| Formula | Space group | Functional | V/N [Å^3/atom] |
|---|---|---|---|
| Y2AuAl6Si4 | R-3m | r²SCAN | 19.6 |